First-principles data

compound & symmetry & theory & result \\
\hline
Na$_{2}$BeF$_{4}$ & Ama2 & r²SCAN & bulk modulus 44 GPa \\
Cs$_{2}$Rb$_{2}$Se & R$\bar{3}$m & r²SCAN & shear modulus 2 GPa; Young's modulus 5 GPa \\